r2SCAN+rVV10 gives Rb5ClF4 (C2/m) a mean Bader basin volume (Rb) of 26.4 Å³, a mean Bader basin volume (Cl) of 34.7 Å³ and a mean Bader basin volume (F) of 18.7 Å³. r2SCAN+rVV10 predicts that BaSeS2 (C2/c, monoclinic) has a mean Bader basin volume (Ba) of 26.5 Å³, a mean Bader basin volume (Se) of 26.6 Å³ and a mean Bader basin volume (S) of 28.9 Å³. r²SCAN predicts that Sc2NbCo5B2 (P4/mbm, tetragonal) has a mean Bader basin volume (Sc) of 9.7 Å³, a mean Bader basin volume (Nb) of 14.1 Å³, a mean Bader basin volume (Co) of 13.3 Å³ and a mean Bader basin volume (B) of 8.7 Å³. r2SCAN+rVV10 gives YbTc2O8 (P-3m1) a mean Bader basin volume (Yb) of 13.6 Å³, a mean Bader basin volume (Tc) of 10.8 Å³ and a mean Bader basin volume (O) of 16.0 Å³. r²SCAN gives NiIr2Pd (R-3m, rhombohedral) a mean Bader basin volume (Ni) of 9.9 Å³, a mean Bader basin volume (Ir) of 15.4 Å³ and a mean Bader basin volume (Pd) of 13.6 Å³. r²SCAN gives CoIn6Sn2 (P-62m, hexagonal) a mean Bader basin volume (Co) of 16.0 Å³, a mean Bader basin volume (In) of 23.4 Å³ and a mean Bader basin volume (Sn) of 29.2 Å³. r²SCAN predicts that Sr4ZnAl3 (Pmm2, orthorhombic) has a mean Bader basin volume (Sr) of 24.6 Å³, a mean Bader basin volume (Zn) of 42.0 Å³ and a mean Bader basin volume (Al) of 41.8 Å³. r²SCAN predicts that Cu3CrTe2S2 (Cmm2, orthorhombic) has a mean Bader basin volume (Cu) of 14.7 Å³, a mean Bader basin volume (Cr) of 10.9 Å³, a mean Bader basin volume (Te) of 36.0 Å³ and a mean Bader basin volume (S) of 26.4 Å³. r2SCAN+U gives LiTl4Ni4O12 (P1) a mean Bader basin volume (Li) of 2.3 Å³, a mean Bader basin volume (Tl) of 14.8 Å³, a mean Bader basin volume (Ni) of 8.0 Å³ and a mean Bader basin volume (O) of 11.1 Å³. r²SCAN predicts that Ba2LaZn6 (P6/mmm, hexagonal) has a mean Bader basin volume (Ba) of 28.1 Å³, a mean Bader basin volume (La) of 26.7 Å³ and a mean Bader basin volume (Zn) of 25.4 Å³. r²SCAN gives KTbCr2O8 (P212121) a mean Bader basin volume (K) of 20.7 Å³, a mean Bader basin volume (Tb) of 13.4 Å³, a mean Bader basin volume (Cr) of 7.1 Å³ and a mean Bader basin volume (O) of 16.0 Å³. r2SCAN+rVV10 gives C16H40Br6Mg4O5 (I-4) a mean Bader basin volume (Mg) of 5.7 Å³, a mean Bader basin volume (H) of 6.8 Å³, a mean Bader basin volume (C) of 9.0 Å³, a mean Bader basin volume (O) of 13.5 Å³ and a mean Bader basin volume (Br) of 40.6 Å³. r2SCAN+U gives MgCrP2O7 (P-1, triclinic) a mean Bader basin volume (Mg) of 5.3 Å³, a mean Bader basin volume (Cr) of 11.9 Å³, a mean Bader basin volume (P) of 2.8 Å³ and a mean Bader basin volume (O) of 15.2 Å³. r2SCAN+U predicts that LiLuCu2F8 (I422, tetragonal) has a mean Bader basin volume (Li) of 3.6 Å³, a mean Bader basin volume (Lu) of 11.1 Å³, a mean Bader basin volume (Cu) of 9.6 Å³ and a mean Bader basin volume (F) of 12.8 Å³. r2SCAN+rVV10 gives C11H19ClN2Pd (P-1) a mean Bader basin volume (N) of 10.9 Å³, a mean Bader basin volume (H) of 6.3 Å³, a mean Bader basin volume (Pd) of 19.5 Å³, a mean Bader basin volume (C) of 9.5 Å³ and a mean Bader basin volume (Cl) of 31.9 Å³. r²SCAN predicts that Ti5TaRh4 (P4/mmm, tetragonal) has a mean Bader basin volume (Ti) of 10.0 Å³, a mean Bader basin volume (Ta) of 21.8 Å³ and a mean Bader basin volume (Rh) of 20.2 Å³. r²SCAN gives LiAuSe (Fddd, orthorhombic) a mean Bader basin volume (Li) of 3.9 Å³, a mean Bader basin volume (Au) of 28.0 Å³ and a mean Bader basin volume (Se) of 32.7 Å³. r²SCAN gives MoRh3Ga2 (P4/mmm) a mean Bader basin volume (Mo) of 13.9 Å³, a mean Bader basin volume (Rh) of 16.0 Å³ and a mean Bader basin volume (Ga) of 10.6 Å³. r²SCAN predicts that Sc2ZrCuO (P4/mmm, tetragonal) has a mean Bader basin volume (Sc) of 12.1 Å³, a mean Bader basin volume (Zr) of 17.9 Å³, a mean Bader basin volume (Cu) of 28.6 Å³ and a mean Bader basin volume (O) of 10.8 Å³. r²SCAN gives Y2Mg3Rh2 (C2/m, monoclinic) a mean Bader basin volume (Y) of 17.2 Å³, a mean Bader basin volume (Mg) of 11.5 Å³ and a mean Bader basin volume (Rh) of 40.6 Å³. r2SCAN+U gives FeGeO3 clinopyroxene (C2/c) a mean Bader basin volume (Fe) of 9.6 Å³, a mean Bader basin volume (Ge) of 7.9 Å³ and a mean Bader basin volume (O) of 13.3 Å³. r²SCAN gives PdCu2Au9 (P4/mmm, tetragonal) a mean Bader basin volume (Pd) of 15.3 Å³, a mean Bader basin volume (Cu) of 11.5 Å³ and a mean Bader basin volume (Au) of 17.6 Å³. r²SCAN gives KCu2VSe4 (Ama2, orthorhombic) a mean Bader basin volume (K) of 23.4 Å³, a mean Bader basin volume (Cu) of 14.4 Å³, a mean Bader basin volume (V) of 10.3 Å³ and a mean Bader basin volume (Se) of 33.9 Å³. r²SCAN gives BaPtIn2 (Cmcm) a mean Bader basin volume (Ba) of 27.9 Å³, a mean Bader basin volume (Pt) of 27.8 Å³ and a mean Bader basin volume (In) of 26.3 Å³.